Relaxed structures from a DFT study of the aqueous cleavage of the Si-Ge bond of SiH2(GeH3)-GeH3 (a cluster model of SiGe) by water; 1 further explicit water

They can include metastable forms and fragments. Learned potentials proposed many of the starting structures.

The reactants' complex (2 Ge, 12 H, 2 O and 1 Si atoms, singlet), relaxed in B3LYP-D4 in a continuum of water:
17
pbc="F F F"
Ge -1.897 1.193 -0.82
Si 0.298 1.479 0.084
Ge 1.943 0.384 -1.261
O 0.114 -1.697 2.999
O -0.472 -2.379 0.358
H -2.955 1.923 0.035
H -1.96 1.756 -2.255
H -2.286 -0.299 -0.883
H 0.609 2.934 0.14
H 0.347 0.953 1.475
H 3.363 0.584 -0.69
H 1.915 0.943 -2.699
H 1.673 -1.134 -1.341
H 0.32 -0.75 2.991
H -0.09 -1.909 2.059
H -1.2 -1.829 0.023
H 0.278 -2.149 -0.215

The products' complex (2 Ge, 12 H, 2 O and 1 Si atoms, singlet), relaxed in B3LYP-D4 in a continuum of water:
17
pbc="F F F"
Ge -0.066 2.085 -0.148
Si -1.961 0.635 -0.328
Ge 1.216 -1.302 1.945
O 0.651 -1.369 -2.125
O -1.827 -0.378 -1.633
H 1.255 1.289 -0.146
H -0.014 3.072 -1.336
H -0.123 2.914 1.153
H -2.125 -0.134 0.936
H -3.2 1.425 -0.54
H 1.405 -2.383 3.025
H 0.278 -1.837 0.85
H 0.596 -0.044 2.575
H -0.93 -0.757 -1.825
H 1.036 -1.596 -1.262
H 1.227 -0.667 -2.469
H 2.58 -0.952 1.326

An intermediate (2 Ge, 12 H, 2 O and 1 Si atoms, singlet), relaxed in B3LYP-D4 in a continuum of water:
17
pbc="F F F"
Ge -1.269 1.84 -1.121
Si -1.828 0.446 0.739
Ge 1.667 -1.921 -1.631
O 1.777 -0.443 1.647
O -0.641 -0.721 1.017
H -2.308 2.976 -1.239
H 0.124 2.47 -0.927
H -1.272 1.039 -2.437
H -3.126 -0.242 0.522
H -1.882 1.218 2.001
H 0.288 -2.252 -0.841
H 2.524 -1.811 -0.241
H 1.364 -0.345 -1.64
H 2.137 -0.965 0.843
H 0.744 -0.457 1.495
H -0.388 -1.31 0.257
H 2.087 0.478 1.553
